Calculated properties

Compound & Symmetry & Functional & Result \\
\hline
HfMnAl2 & P4/mmm & r2SCAN & CIELAB lightness L* 77; CIELAB a* (+ red, − green) 0.00; b* coordinate in CIELAB colour space 4; chroma in the CIE L*a*b* colour space 4 \\
Sc2Se2S & Immm & r2SCAN shifted to the HSE06 gap & long-wavelength index of refraction 2.81; ε$_{inf}$ 7.88; refractive index n (λ = 589 nm) 3.22; long-wavelength birefringence 0.116; birefringence value (Δn) at λ = 589 nm 0.104; direct absorption edge (α = 1 μm⁻¹) 1.90 eV \\
Th6Mn23-type Y6Fe23 & Fm-3m & r2SCAN & normalized volume derivative of the magnetic moment, (V/M)(dM/dV) 0.58; bulk modulus −V(∂P/∂V) 117 GPa \\
tetragonal spinel CuO$_{4}$Rh$_{2}$ & - & r2SCAN & second-order elastic constant C$_{11}$ 312 GPa; second-order elastic constant C$_{12}$ 168 GPa; second-order elastic constant C$_{13}$ 144 GPa; second-order elastic constant C$_{33}$ 166 GPa; second-order elastic constant C$_{44}$ 40.4 GPa; second-order elastic constant C$_{66}$ 57.5 GPa \\
Gd$_{4}$O$_{12}$Zr$_{3}$ & P$\bar{1}$ & r2SCAN & ratio of bulk to shear moduli (K/G) 2.14; longitudinal wave speed c$_{L}$ 6.21 km/s; transverse sound velocity 3.33 km/s; average speed of sound 3.72 km/s; Debye characteristic temperature 463 K; minimum lattice thermal conductivity 1.3 W/mK \\
Ba$_{6}$Se$_{5}$ & C2/m & r2SCAN+rVV10 & saturation magnetisation μ_0M_s 0.023 T; spin polarisation at the Fermi level -22 % \\
MgHgTe2 & C2/c & r2SCAN+rVV10 & Hg–Te nearest-neighbor distance 2.68 Å; Mg–Te nearest-neighbor distance 2.80 Å \\
MgHfCoIr & F-43m & r2SCAN & shear modulus of elasticity 71.3 GPa; Young's modulus E 185 GPa; Poisson's ratio (μ) 0.30; calculated density 12.2 g/cc; bulk modulus −V(∂P/∂V) 154 GPa; universal anisotropy 0.26 \\
GePd$_{3}$Si$_{2}$Ti$_{3}$ & P$\bar{6}$2m & r2SCAN & mean atoms-in-molecules (AIM) charge on Ti 1.46 e; mean atoms-in-molecules (AIM) charge on Pd -1.00 e; mean atoms-in-molecules (AIM) charge on Ge -0.30 e; mean atoms-in-molecules (AIM) charge on Si -0.53 e \\
Rh8Pt & I4/mmm & r2SCAN & average QTAIM atomic volume of Rh 13.7 Å3; average QTAIM atomic volume of Pt 15.8 Å3 \\
TiNbAlC & P63mc & r2SCAN & worst-axis ρ$_{0λ}$ 20.0 ×10⁻¹⁶ Ω m² \\
CsFeLuS$_{3}$ & Cmcm & r2SCAN+rVV10 & mean atomic volume 25.6 Å³ per atom \\
CrIr$_{2}$Ni$_{5}$ & Pbam & r2SCAN & mean atoms-in-molecules (AIM) charge on Cr 0.89 e; mean atoms-in-molecules (AIM) charge on Ni 0.08 e; mean atoms-in-molecules (AIM) charge on Ir -0.65 e \\
La$_{3}$NiPd$_{2}$ & P2$_{1}$/m & r2SCAN & worst-axis ρ$_{0λ}$ 27.4 ×10⁻¹⁶ Ω m² \\
Sr8PtBi5 & I-4 & r2SCAN+rVV10 & electron occupation of the 5d subshell per platinum atom 9.6; platinum 5d band centre (filled states only, Fermi level at zero) -1.84 eV; electron occupation of the 6s subshell per bismuth atom 1.8; bismuth 6s band centre (filled states only, Fermi level at zero) -9.72 eV; electron occupation of the 6p subshell per bismuth atom 4.8; bismuth 6p band centre (filled states only, Fermi level at zero) -1.09 eV \\
Ca$_{6}$Cl$_{3}$NP$_{2}$ & C2/m & r2SCAN & valence-band separation E$_{v1}$ − E$_{v2}$ 0.03 eV \\
As$_{2}$Cs$_{2}$Ni & Cmcm & r2SCAN+rVV10 & m$_{e}$* along a 0.58 m₀; effective electron mass in the c direction 0.83 m₀; electron effective mass along [010] 0.99 m₀ \\
B$_{3}$CrFe & Cmcm & r2SCAN & CIELAB lightness L* 78; CIELAB a* (+ red, − green) -2; b* coordinate in CIELAB colour space 4; chroma in the CIE L*a*b* colour space 4 \\
ordered In$_{0.5}$Ga$_{0.5}$F$_{2}$ & C2/m & r2SCAN shifted to the HSE06 gap & direct absorption edge (α = 1 μm⁻¹) 3.84 eV; calculated energy difference ΔE (absorption onset minus band gap) 0.52 eV; direct absorption edge (α = 10 μm⁻¹) 3.97 eV; direct contribution to the absorption coefficient at 589 nm 0.00 per μm; ideal solar cell efficiency for a 0.5 μm thick absorber with direct absorption only 0.2 % \\
Sr2CaSn6 & C2/m & r2SCAN & energy width ΔE of the hyperbolic window 0.00 eV; mean interband ε″ (800–2500 nm) 33 \\
Bi$_{4}$La$_{2}$NiRh & P$\bar{4}$m2 & r2SCAN+rVV10 & real part of the relative permittivity at 633 nm -2.8; imaginary part of the dielectric function at 633 nm 12 \\
Tl3Dy3PaS8 & R-3m & r2SCAN+rVV10 & site-projected moment m(Pa), neglecting 4f moments 0.89 μB \\
Ba$_{3}$Cu$_{4}$Zn$_{2}$ & C2/m & r2SCAN & CIELAB lightness L* 81; CIELAB a* (+ red, − green) -1; b* coordinate in CIELAB colour space 5; chroma in the CIE L*a*b* colour space 5 \\
O$_{12}$Ra$_{4}$ReScW & R3m & r2SCAN & electron mass m* in the basal (ab) plane 1.5 m₀ \\